{"compound": "Au on Zr's site in amorphous Zr41Si11N48", "system": "mean over sites", "method": "RPBE on r2SCAN geometries", "remark": "not checked against measurements; a learned potential made the glass; some hops differ from the host atom's; only 2 sites gave a value; sites were chosen for an easy hop of the host's atom", "solute–vacancy binding energy for an adjacent Zr vacancy (positive = attraction) [eV]": -0.26, "vacancy-assisted diffusion activation energy measured from the Zr self-diffusion value (difference of migration barriers, less the binding to the vacancy) [eV]": -1.68}